{"formula": "tungsten titanium vanadium oxide (W2TiVO8)", "sg": "No. 10", "case": "neutral O vacancy defect (Va_O) (next to 2 Ti and 1 W), 24-atom cell, from the pure elements", "xc": "r2SCAN meta-GGA", "remark": "not the ground state", "defect formation energy [eV]": 6.3}
{"formula": "NaNiSO4F", "sg": "No. 15", "case": "neutral Na vacancy defect (Vac_Na), 32-atom cell, from the pure elements", "xc": "DFT (PBEsol)", "remark": "not the ground state", "defect formation energy [eV]": 3.9}
{"formula": "GeSi5", "sg": "C222", "case": "neutral Si vacancy (site 1 of 7), 48-atom cell, Si-rich", "xc": "DFT-LDA", "remark": "doubtful: it includes the strain energy of another functional's geometry", "defect formation energy [eV]": 3.6}
{"formula": "BaSi2", "sg": "P4332", "case": "neutral Ba vacancy, 48-atom cell, Ba-rich", "xc": "MS1", "remark": "doubtful: it includes the strain energy of another functional's geometry", "defect formation energy [eV]": 3.0}